## β-phase Si3N4 (0001) surface with areal densities of 6.0 NH2/nm² and 6.0 NH/nm², band of the C-H stretch of CH2 bonded to C and N (the lower in wavenumber of 2 such; 4 modes per cell) at the reacting site after the step N-H* + Hf(NEtMe)4 → N-Hf(NEtMe)3* + HNEtMe, cell area 1.5 nm²
GGA-PBEsol results
remark: the product may have lower forms
average length of the stretching bonds: 1.119 angstrom

## Ge–O bond cleavage in Ge(OH)3-OSiH3 (a cluster model of SiGe oxide) by HCl in aqueous solution, with 3 extra water molecules treated explicitly, 1 mol L⁻¹ preassembled etchant, via an associative pathway
ωB97M-V/SMD//B3LYP-D4 results
remark: this method missed its lab check
ΔE_elec of the product complex vs. separated reactants: -41.6 kJ mol⁻¹

## hydrogen-free a-SiOC containing 9 at.% carbon (Si42C10O64 cell), reaction Si-C + NH3 → Si-NH2 + H-C of one molecule with one Si-C bond, lowest located in a site search for this bond type
rev-vdW-DF2 on r2SCAN+rVV10 geometries results
remark: barely checked against measurements; the glass is a bond-switching model; probably about 0.2 eV too low, to judge by coupled cluster on molecules
E(TS) − E(free molecule) − E(empty glass): 0.44 eV

## clean (110) surface of RuAl, surface Ru atom (bonded to 6 Al and 4 Ru, and to 2 C and Co of the adsorbate; 0.3 Å above the adsorbate-free surface's top heavy atom) beside reacted CoCp2 (split into C10H8Co (on Ru) and 2 × H (on Ru)), 1.00 nm⁻² coverage
RPBE ΔSCF on r2SCAN+rVV10 geometries results
remark: its lab check passed, but had no case like this; its calibration, in a metal, may not carry over; other products may be lower
Ru 3d5/2 core-level binding energy (CLBE, Fermi-level reference, aligned to one measured peak): 279.17 eV

## vapor-phase conversion of MoO2F2 and AlH(CH3)2 into MoH(O)2F and Al(CH3)2F by exchange of ligands
ωB97X-D3(BJ) results
TS entropy at 298 K and 1 bar relative to separated reactants (singlet pathway, step 2 of 2): -173.5 J/(mol K)
zero-point energy contribution to the transition-state enthalpy relative to the separated reactants (singlet pathway, step 2 of 2): 7.9 kJ mol⁻¹

## ScAl7N8 (space group Cm), Ru on Al's site, an ordered alloy, on the 2a site with 4 N neighbours at a mean 1.91 Å
HSE results
remark: less sure for a partly filled d or f shell; a charge may not be stable; the carriers may be the host's own; the host's gap may be too narrow
E(+2/+3) - E_VBM: 0.05 eV
E_CBM - E(+2/+3): 5.33 eV

## clean (10-10) surface of AlN, surface Al atom (bonded to 3 N, and to Cl of the adsorbate; level with the adsorbate-free surface's top heavy atom) beside reacted SiH2Cl2 (split into ClH2Si (on Al and N) and Cl (on Al)), 1.08 nm⁻² coverage
PBEsol ΔSCF on r2SCAN+rVV10 geometries results
remark: its lab check passed, but had no case like this; other products may be lower
Al 2p3/2 BE shift from the substrate signal: 1.17 eV

## α-cristobalite SiO2(101) with 4.9 Si-CH3 per nm², N atom (in F2N; bonded to 2 F, and to C of the surface) of reacted NF3 (split into CH3F2N (with CH3 from the slab, with no bond to the surface) and F (on Si)), coverage 0.61 per nm²
r2SCAN ΔSCF on r2SCAN+rVV10 geometries results
remark: its lab check passed, but had no case like this; other products may be lower; less sure, as electrons probably drifted into a level that the hole pulls down
binding energy Eb of the nitrogen 1s level with respect to the vacuum level of the surface without adsorbates (calibrated to one measured line): 409.25 eV

## β-ZrF4 (-111) surface, reaction Zr* + 4 F* + pyridine(g) → Zr vacancy + ZrF4(py)(g) (py = pyridine) at a top Zr atom (originally bonded to 6 F), 1.80 nm² surface cell
ωB97M-V//r2SCAN+rVV10 results
remark: not checked against measurements
overall reaction energy, normalised to the number of atoms removed: 1.62 eV

## Σ7 (321)[-111] symmetric tilt grain boundary in rock-salt MgO
r²SCAN results
radius of the largest interstitial hole, to the nearest nucleus: 2.00 angstrom

## single Cu impurity in OSG (SiCOH) with a CH3/Si ratio of 1, charge q = +2, EF − E_VBM = Eg/2, mean of the per-cell minimum-energy sites
PBEsol on r2SCAN geometries results
remark: not checked against measurements; the glass is a bond-switching model
solution energy referenced to bulk Cu: 5.81 eV
solution energy relative to a free copper atom: 1.73 eV

## the aqueous cleavage of the Zr-O bond of Zr(OH)3-OSi(OH)3 (a cluster model of a silicate of Zr) by HCl, 3 further explicit waters, etchant at 1 mol/L, its parts already together, a path on which the metal first binds the new group
ωB97M-V/C-PCM//B3LYP-D4 results
remark: this method missed its lab check; the change with temperature is unreliable; the vibrations don't confirm a saddle; the metal has fewer neighbors than in many solids, so may react far more easily than its film; the metal may hold too few waters; ωB97M-V's barriers on metals are below measured ones; forms with a further bridge, which can be much lower, were left out
log₁₀(k_TST/s⁻¹) per bond (80 °C, [preassociated etchant] = 1 M): 0.2

## Cl:Si0.5Ge0.5(100)-2×1 with one terminal Cl on each of the two atoms of every dimer, recoil ejection of GeCl from the surface, kick 25° from the outward normal at a random open azimuth to the group GeCl as a whole, which has 2 Ge-Ge and 1 Ge-Si bonds to the surface and whose Ge lies 2.05 Å below the highest atom, 1.22 nm² cell at 0 K, one trajectory after a recoil of 7.157 eV
r2SCAN molecular dynamics results
normal kinetic energy of GeCl at 184.56 fs: 0.89 eV
normal kinetic energy of GeCl at 228.28 fs: 0.75 eV
normal kinetic energy of GeCl at 272 fs: 0.68 eV
normal kinetic energy of GeCl at 315.72 fs: 0.63 eV

## PdIn (space group Pm-3m)
LAK results
remark: not checked against measurements
ballistic-limit conductance per cross-sectional area, current crossing the (001) plane: 0.823 ×10¹⁵ S/m²
ballistic-limit conductance per cross-sectional area, current crossing the (110) plane: 0.810 ×10¹⁵ S/m²
ballistic-limit conductance per cross-sectional area, current crossing the (111) plane: 0.843 ×10¹⁵ S/m²
ballistic conductance per area, mean over all planes: 0.823 ×10¹⁵ S/m²

## amorphous multicomponent oxide with In, Ga and Zn cations in a mole ratio of 1:3:2, O atom (bonded to 2 Ga and 1 Zn at 1.82 to 1.96 Å), defect-free quenched configuration #7
r2SCAN with semicore states results
remark: such values missed their lab check; a learned potential made the glass
¹⁷O quadrupolar coupling constant C_Q: 5.79 MHz

## hydroxylated m-HfO2(-111) slab with 2.3 singly coordinated and 2.3 bridge-bonded OH groups per nm² of surface, Cl atom (in C3H7Cl2Si; bonded to Si; accepting an H bond from O) of reacted Si(nPr)Cl3 (split into C3H7Cl2Si (on Hf and O) and Cl (on Hf)), 0.76 nm⁻² coverage
r2SCAN ΔSCF on r2SCAN+rVV10 geometries results
remark: not checked against measurements; other products may be lower
core-level Cl 2p3/2 binding-energy shift (relative to Cl bonded to Si in gaseous Si(nPr)Cl3): -1.05 eV
initial-state part of the Cl 2p3/2 shift (relative to Cl bonded to Si in gaseous Si(nPr)Cl3): -0.02 eV
final-state (screening) part of the Cl 2p3/2 shift (relative to Cl bonded to Si in gaseous Si(nPr)Cl3): -1.03 eV